formula, space group, system, method, result
anti-ReO3 Cu3N, -, -1.6% isotropic strain within the (110) plane, DFT-PBEsol, E_strained − E_unstrained 4.010 meV/atom; mean in-plane stress (negative in compression) -3.052 GPa
orthorhombic ordered Cd0.25Hg0.75Te, Pmn21, -2.25% biaxial (001) strain at constant perpendicular cell length, DFT-PBEsol, E_strained − E_unstrained 11.31 meV/atom; mean in-plane stress (negative in compression) -2.386 GPa
monoclinic Sr2PbB3P3O15, C2, +3% [100] uniaxial strain, DFT-r2SCAN, E_strained − E_unstrained 3.963 meV/atom; axial stress under uniaxial loading (tensile positive) 3.745 GPa
tetragonal Ta5Mn4Ni, P4/mmm, +3% isotropic strain within the (001) plane, MACE-MPA-0 (machine-learned potential), E_strained − E_unstrained 27.96 meV/atom; mean in-plane stress (negative in compression) 10.06 GPa